r2SCAN with HSE06 band edges gives CoSi2 on top of AlP(001) (remark: this method failed a lab check: a barrier's change between two contacts on one III–V crystal; this method failed a lab check: a barrier's change between two nitrides or other such compounds on Si or Ge) an E_c − E_F at the interface of 0.93 eV and an E_F − E_v at the interface of 1.33 eV.
r2SCAN+rVV10 with HSE06 band edges gives Pm-3m RuAl(110) on R3m GeTe(11-20) (remark: this method failed a lab check: a barrier's change between two metals on one substrate) an E_c − E_F at the interface of 0.53 eV.
r2SCAN+rVV10 with HSE06 band edges predicts that Os(0001) bonded to AlN(11−20) has an E_c − E_F at the interface of 3.00 eV.
r2SCAN with hybrid band edges predicts that a-Al0.7P0.3O1.8/InAs (remark: a learned potential made the glass; this method failed its lab check) has a CBO (Al0.7P0.3O1.8 − InAs) of 4.582 eV and a VBO (InAs − Al0.7P0.3O1.8) of 3.776 eV.
r2SCAN with HSE06 band edges predicts that Sn on Ga2AsP(110) (remark: this method failed a lab check: a barrier's change between two contacts on one III–V crystal; this method failed a lab check: a barrier's change between two nitrides or other such compounds on Si or Ge) has an E_c − E_F at the interface of 1.08 eV and an E_F − E_v at the interface of 0.72 eV.
r2SCAN+rVV10 with HSE06 band edges gives NbB(001) [Cmcm]/Dy2O3(110) [Ia-3] (remark: this method failed a lab check: a barrier's change between two metals on one substrate; 4f levels left out) an E_c − E_F at the interface of 1.51 eV and an E_F − E_v at the interface of 3.98 eV.
r2SCAN with HSE06 band edges predicts that NbB on top of Ga2AsSb(001) (remark: this method failed its lab check) has an E_c − E_F at the interface of 0.28 eV and an E_F − E_v at the interface of 0.13 eV.
r2SCAN with hybrid band edges gives a-Ho0.7Tb0.3O1.5/GaN (remark: a learned potential made the glass; this method failed a lab check: barrier for electrons; 4f levels left out) a CBO (Ho0.7Tb0.3O1.5 − GaN) of 1.459 eV.
r2SCAN+rVV10 with HSE06 band edges gives Cu(110) [Fm-3m]/Sr2SnS4(010) [Ama2] (remark: this method failed a lab check: a barrier's change between two metals on one substrate) an E_c − E_F at the interface of 0.96 eV and an E_F − E_v at the interface of 2.62 eV.
r2SCAN+rVV10 with HSE06 band edges gives the MoSSe monolayer (S side down)/Mo(111) interface (remark: this method failed a lab check: a barrier's change between two contacts, against spectra) an E_c − E_F at the interface of 0.679 eV and an E_F − E_v at the interface of 1.268 eV.
r2SCAN with HSE06 band edges gives W2B on 3C-SiC(110) (remark: this method failed its lab check) an E_c − E_F at the interface of 0.58 eV and an E_F − E_v at the interface of 1.64 eV.
r2SCAN with HSE06 band edges gives YGa6 on top of Si(111) (remark: this method failed its lab check) an E_c − E_F at the interface of 0.40 eV and an E_F − E_v at the interface of 0.71 eV.